DFT results

Within r2SCAN+rVV10, the reaction Sn-O + HF → Sn-F + H-O of one molecule with one Sn-O bond in amorphous ZnSnO3 (at one 1.96 Å bond picked as typical, with the attacked Sn bonded to 5 O, and the leaving O to 1 Sn and 2 Zn at angles of 110° and 112° to the bond, before the molecule comes) (remark: a learned potential made the glass) is found to have a Bader charge on Sn at the site of attack of 2.46 e and a partial charge (Bader) on the leaving O of -1.24 e.